Computed values

1. HfLiZnZr [P4mm]: hybrid DFT (HSE06) DOS near EF (about ±0.2 eV) 0.838 states/eV per atom, Fermi-surface average of vF 2.830 10⁵ m/s
2. MoTaTiW [Pm]: DFT (PBEsol) DOS near EF (about ±0.2 eV) 1.024 states/eV per atom, Fermi-surface average of vF 3.999 10⁵ m/s, Hill-averaged shear modulus GH 70.79 GPa, Young's modulus (Voigt–Reuss–Hill average) 192.1 GPa, direction-averaged Drude plasma frequency 6.248 eV, ⟨ρλ⟩ (orientational average) 6.548 10⁻¹⁶ Ω m²
3. orthorhombic PtSi [Pnma]: mTASK DOS near EF (about ±0.2 eV) 0.210 states/eV per atom
4. Cl5ORb2W [I4mm], +0.75% strain applied along the [001] axis: DFT (PBEsol) DOS near EF (about ±0.2 eV) 0.410 states/eV per atom, strain energy Es 0.052 meV/atom, σ (uniaxial, tension positive) 0.113 GPa
5. Al3Ru4Ta [P4/mmm]: DFT (PBEsol) DOS near EF (about ±0.2 eV) 0.553 states/eV per atom, Hill-averaged shear modulus GH 120.4 GPa, Young's modulus (Voigt–Reuss–Hill average) 309.1 GPa, C11 407.9 GPa, C12 143.8 GPa, C13 160.1 GPa
6. Fe2Ni [Fd-3m]: DFT (r2SCAN) DOS near EF (about ±0.2 eV) 0.596 states/eV per atom, spin polarization near the Fermi level -48.23 %, largest single-site spin moment (m_max) 2.788 μ_B
7. Ag2MgSc3 [P4/mmm]: OFR2 DOS near EF (about ±0.2 eV) 0.871 states/eV per atom
8. CZr3 [Immm]: r2SCAN+rVV10 DOS near EF (about ±0.2 eV) 0.827 states/eV per atom, Fermi-surface average of vF 2.966 10⁵ m/s
9. Fe4NiPt [Cmmm]: PBEsol+SOC DOS near EF (about ±0.2 eV) 0.924 states/eV per atom, largest single-site spin moment (m_max) 2.561 μ_B, maximum absolute local orbital moment 0.064 μ_B
10. MgNSr3 [Pm-3m]: DFT (PBEsol) DOS near EF (about ±0.2 eV) 0.761 states/eV per atom, Hill-averaged shear modulus GH 23.49 GPa, Young's modulus (Voigt–Reuss–Hill average) 57.76 GPa, C11 65.55 GPa, C12 20.61 GPa, C44 24.20 GPa
11. GeZn5 [C2/m], in the Pd5Ge lattice: vdW-DF3-opt1 DOS near EF (about ±0.2 eV) 0.313 states/eV per atom
12. fluorite-type FeSi2, +1% (111) biaxial strain: hybrid DFT (HSE06) DOS near EF (about ±0.2 eV) 0.641 states/eV per atom, Fermi-surface average of vF 5.534 10⁵ m/s, strain energy Es 0.762 meV/atom, average of the two in-plane principal stresses (tension taken as positive) 1.065 GPa